Calculated properties

Calculations on the reaction 3 MoO2Cl2(g) → Mo(s) + 2 MoOCl3(g) + 2 O2(g) with CCSD(T) with measured sublimation enthalpies yield a ΔH_rxn(298 K) of 9.53 eV.

With ωB97M(2) with measured sublimation enthalpies, we obtain for the reaction RuF5(g) + 5/2 chd(g) → Ru(s) + 5/2 C6H6(g) + 5 HF(g) (chd: 1,3-cyclohexadiene) (remark: the same calculation in ωB97M-V missed its lab check) a ΔH_rxn(298 K) of -6.19 eV.